DFT results

According to GGA-PBEsol, rhombohedral Ba₂SrLu₄O₉ (R3, no. 146) has an effective mass of electrons of 0.41 m0.